## CdGa₂SnO₆ (P3̄m1)
rVV10 results
bulk modulus: 99 GPa

## MgScPt (Cmcm)
DFT-PBEsol results
bulk modulus: 106 GPa